Relaxed structures from a DFT study of the gas-phase abstraction Ti(CH3)Cl3 + Cl → Ti(CH2)Cl3 + HCl

They can include metastable forms and fragments. Learned potentials proposed many of the starting structures.

The reactants' complex (1 C, 4 Cl, 3 H and 1 Ti atoms, doublet), relaxed in ωB97X-D3(BJ):
9
pbc="F F F"
Ti 0.194 -0.156 0.766
C -0.536 0.514 -0.991
H -1.412 1.15 -0.8
H -0.829 -0.391 -1.55
H 0.248 1.065 -1.531
Cl 0.957 1.605 1.786
Cl -1.725 -0.575 1.738
Cl 2.295 -0.765 -0.283
Cl 0.809 -2.446 0.865
